free-standing (010) slab of monoclinic (P21/c) Hf0.5Zr0.5O2 with 6 cation layers, Hf and Zr in alternate planes, with 2 × (O replaced by 2 F) on each face per 27 Å² cell
functional: LDA on r²SCAN+rVV10 geometries
remark: not checked against measurements
abs. face-to-face vacuum-level offset: 0.75 eV

P-3m1 hexagonal La2O3 (10-11) film, free-standing, 6 cation layers, indexed on a 3.9 × 3.9 × 6.1 Å cell, 2×1 cell, with 5 H2O taken up on each face per 55 Å² cell
functional: r²SCAN+rVV10
remark: not checked against measurements; sensitive to the arrangement of H
abs. face-to-face vacuum-level offset: 0.01 eV
change in ionization potential relative to the bare film (from the bulk VBM, averaged over both surfaces): 3.41 eV

a free-standing (010) film of 6 cation layers cut from non-polar orthorhombic (Pbcn) HfO2, indexed on a 4.9 × 5.7 × 5.2 Å cell, with 2 H2O taken up on each face per 25 Å² cell
functional: HSE06 on r²SCAN+rVV10 geometries
remark: not checked against measurements; it may have no barrier to the lower form; sensitive to the arrangement of H; only metastable
abs. face-to-face vacuum-level offset: 0.03 eV
change in ionization potential relative to the bare film (from the bulk VBM, averaged over both surfaces): -1.06 eV

unsupported 6-cation-layer ZrO2 (100) slab cleaved from the cubic Fm-3m phase, with 1 H2O taken up on each face per 26 Å² cell
functional: PBEsol on r²SCAN+rVV10 geometries
remark: not checked against measurements; the film left that phase as it relaxed, and what it became depends on the search; sensitive to the arrangement of H
abs. face-to-face vacuum-level offset: 0.00 eV

a free-standing (010) film of 10 cation layers cut from θ (C2/m) Al2O3, indexed on a 11.8 × 2.9 × 5.6 Å cell, with 3 HF taken up on each face per 64 Å² cell
functional: PBEsol on r²SCAN+rVV10 geometries
remark: not checked against measurements; sensitive to the arrangement of H
abs. face-to-face vacuum-level offset: 0.00 eV